tetragonal BaY4In5 (space group P4/mmm, No. 123) was studied in DFT (r2SCAN), where its mean Ba Bader volume equals 29.7 Å^3, its mean Y Bader volume equals 18.8 Å^3 and its mean In Bader volume equals 36.2 Å^3.